Simulation summary

Q: What does DD-RSH-CAM give for cadmium incorporated on the zirconium sublattice in ZrO2 (P42/nmc)?
A: The d_min(Cd–O), q = 0 is 2.20 Å, the distance of the Cd atom from the lattice site, charge 0 is 0.11 Å, the d_min(Cd–O), q = -2 is 2.23 Å and the distance of the Cd atom from the lattice site, charge -2 is 0.00 Å.

Task: estimate the DFT-r2SCAN result for cadmium incorporated on the zirconium sublattice in ordered Hf0.5Zr0.5O2 (P-1) (an ordered alloy).
Answer: d_min(Cd–O), q = -1 2.16 Å and distance of the Cd atom from the lattice site, charge -1 0.08 Å